Within r2SCAN, a Zn atom (bonded to 4 O; 3.46 Å from the defect) at an O vacancy holding one H (charge -1; as H on metal; the missing O was bonded to 4 Zn; nearest metals Zn at 1.4 Å, Zn at 1.6 Å, Zn at 1.8 Å, Zn at 2.2 Å and Zn at 3.6 Å) in amorphous Ga-Zn-O with Ga:Zn = 1:5 (remark: not checked against measurements; a learned potential made the glass; metals trap two of the electrons, and in HSE06 such forms are almost never as stable as charge +1; without the cell's charged background, about 0.2 eV higher per unit of positive charge; with the core hole its sign may differ) is found to have an initial-state contribution to the Zn 1s binding energy shift from the average over Zn atoms in the defect-free film of -0.11 eV and an initial-state Zn 1s core-level shift (CLS) from the same atom's binding energy in the pristine structure of -0.07 eV.

Within r2SCAN, a Zn atom (bonded to 4 O; 3.06 Å from the defect) at interstitial H (charge -1; as a hydroxyl; nearest metals Zn at 2.3 Å, Zn at 2.4 Å, In at 2.5 Å, Zn at 2.8 Å and Zn at 3.1 Å) in amorphous In-Ga-Zn oxide (In:Ga:Zn = 1:1:2) (remark: not checked against measurements; a learned potential made the glass; metals trap two of the electrons, and in HSE06 such forms are almost never as stable as charge +1; without the cell's charged background, about 0.2 eV higher per unit of positive charge; with the core hole its sign may differ) is found to have an initial-state contribution to the Zn 1s binding energy shift from the average over Zn atoms in the defect-free film of 0.20 eV and an initial-state Zn 1s core-level shift (CLS) from the same atom's binding energy in the pristine structure of -0.09 eV.

A Zn atom (bonded to 4 O; 2.31 Å from the defect) at interstitial H (charge -1; as H on metal; nearest metals In at 1.7 Å, In at 2.2 Å, Zn at 2.3 Å, Zn at 3.4 Å and In at 3.5 Å) in amorphous In-Ga-Zn oxide (In:Ga:Zn = 10:1:1) was studied in r2SCAN (remark: not checked against measurements; a learned potential made the glass; usually not the lowest form at this charge; includes a lasting rearrangement of the glass; without the cell's charged background, about 0.2 eV higher per unit of positive charge; with the core hole its sign may differ), where its initial-state contribution to the Zn 1s binding energy shift from the average over Zn atoms in the defect-free film equals -0.14 eV and its initial-state Zn 1s core-level shift (CLS) from the same atom's binding energy in the pristine structure equals 0.14 eV.

A Zn atom (bonded to 5 O; to 4 O without the defect; 3.79 Å from the defect) at an O vacancy (charge +2; the missing O was bonded to 1 In, 2 Ga and 1 Zn; nearest metals Ga at 1.9 Å, Ga at 2.0 Å, Zn at 2.1 Å, In at 2.5 Å and Zn at 3.7 Å) in amorphous InGaZnO4 with a low mass density of 5.24 g cm⁻³ was studied in r2SCAN (remark: not checked against measurements; a learned potential made the glass; includes a lasting rearrangement of the glass; without the cell's charged background, about 0.2 eV higher per unit of positive charge; with the core hole its sign may differ), where its initial-state contribution to the Zn 1s binding energy shift from the average over Zn atoms in the defect-free film equals -0.05 eV and its initial-state Zn 1s core-level shift (CLS) from the same atom's binding energy in the pristine structure equals 0.02 eV.

A Zn atom (neighbours O at 2.01, 2.09, 2.11, 2.16, 2.19 and 2.22 Å; nearest metal In at 2.99 Å) in non-crystalline In–Ga–Zn oxide with [In]:[Ga]:[Zn] = 2:1:1 (sample 2, generated by quenching, no defect introduced) was studied in r2SCAN (remark: not checked against measurements; a learned potential made the glass), where its initial-state contribution to the Zn 1s binding energy shift from the average over Zn atoms in the defect-free film equals -0.37 eV.

Within r2SCAN, a Zn atom (bonded to 4 O; 2.92 Å from the defect) at an O vacancy (charge +2; the missing O was bonded to 4 In; nearest metals In at 2.2 Å, In at 2.5 Å, In at 2.6 Å, In at 2.6 Å and Zn at 2.9 Å) in amorphous In-Zn-O with In:Zn = 1:3 (remark: not checked against measurements; a learned potential made the glass; without the cell's charged background, about 0.2 eV higher per unit of positive charge; with the core hole its sign may differ) is found to have an initial-state contribution to the Zn 1s binding energy shift from the average over Zn atoms in the defect-free film of 0.36 eV and an initial-state Zn 1s core-level shift (CLS) from the same atom's binding energy in the pristine structure of 0.11 eV.

A Zn atom (bonded to 4 O; 2.90 Å from the defect) at interstitial H (charge +1; as a hydroxyl; nearest metals Zn at 2.5 Å, Zn at 2.5 Å, Zn at 2.5 Å, Zn at 2.6 Å and Zn at 2.7 Å) in amorphous In-Zn-O with In:Zn = 1:5 was studied in r2SCAN (remark: not checked against measurements; a learned potential made the glass; without the cell's charged background, about 0.2 eV higher per unit of positive charge; with the core hole its sign may differ), where its initial-state contribution to the Zn 1s binding energy shift from the average over Zn atoms in the defect-free film equals 0.30 eV and its initial-state Zn 1s core-level shift (CLS) from the same atom's binding energy in the pristine structure equals 0.02 eV.

Within r2SCAN, a Zn atom (bonded to 4 O; 3.87 Å from the defect) at interstitial H (charge -1; as a hydroxyl; nearest metals Zn at 2.4 Å, In at 2.4 Å, In at 2.8 Å, Zn at 3.0 Å and In at 3.0 Å) in amorphous In-Zn-O with In:Zn = 1:2 (remark: not checked against measurements; a learned potential made the glass; it may ionize in a larger cell; metals trap two of the electrons, and in HSE06 such forms are almost never as stable as charge +1; without the cell's charged background, about 0.2 eV higher per unit of positive charge; with the core hole its sign may differ) is found to have an initial-state contribution to the Zn 1s binding energy shift from the average over Zn atoms in the defect-free film of 0.08 eV and an initial-state Zn 1s core-level shift (CLS) from the same atom's binding energy in the pristine structure of 0.05 eV.